Calculated properties

HgCdS2 (Pmn21), Fe on Cd's site | r2SCAN+rVV10 with HSE06 band edges | emission width at 300 K (hole capture at charge 0): 0.27 eV
Bi6HfO8(PO4)2 (C2), Fe on Hf's site | r2SCAN with HSE06 band edges (remark: further charges may be stable) | emission width at 300 K (electron capture at charge 0): 0.71 eV
ordered Mg₀.₂₅Cd₀.₇₅Se (P-43m), substitutional Li impurity at the Mg site (LiMg) | r2SCAN+rVV10 with HSE06 band edges (remark: further charges may be stable) | emission width at 300 K (electron capture at charge 0): 0.41 eV
3C-SiC (F-43m), substitutional Ge impurity at the C site (GeC) | r2SCAN with HSE06 band edges (remark: further charges may be stable) | emission width at 300 K (electron capture at charge +1): 0.39 eV
bixbyite Dy₂O₃, O monovacancy (VO) | DD-RSH-CAM | emission width at 300 K (hole capture at charge +1): 0.60 eV
Ca₂TiO₄ (Pnma), substitutional La impurity at the Ca site (LaCa), Wyckoff 4c, x = 0.22, y = 0.25, z = 0.49 | r2SCAN with HSE06 band edges (remark: further charges may be stable) | emission width at 300 K (hole capture at charge 0): 0.75 eV
rhombohedral Ca₃SiO₅ (R3m), O monovacancy (VO), Wyck. 3a, frac. coords. 0 0 0.94 | r2SCAN with HSE06 band edges (remark: further charges may be stable; The perfect crystal gains by a distortion that a defect or a carrier set off in another calculation, so it is probably unstable at 0 K, and these numbers are for the undistorted form) | emission width at 300 K (hole capture at charge +1): 0.75 eV
ordered Ga₀.₂₅Al₀.₇₅P (P-43m), Ga monovacancy (VGa) | HSE06 | emission width at 300 K (hole capture at charge -2): 0.29 eV
TiSn₃O₈ (Immm), substitutional Al impurity at the Ti site (AlTi) | r2SCAN with HSE06 band edges (remark: further charges may be stable) | emission width at 300 K (electron capture at charge 0): 0.63 eV
MoO₃-II (P2₁/m), interstitial Li atom (Liᵢ) | r2SCAN+rVV10 with HSE06 band edges (remark: further charges may be stable) | emission width at 300 K (hole capture at charge 0): 0.57 eV
B-Ta₂O₅, substitutional Zr impurity at the Ta site (ZrTa) | r2SCAN with HSE06 band edges | emission width at 300 K (electron capture at charge 0): 0.68 eV
SrSc₂F₈ (C2/m), Sr antisite on the Sc site (SrSc) | r2SCAN with HSE06 band edges (remark: further charges may be stable) | emission width at 300 K (electron capture at charge 0): 1.01 eV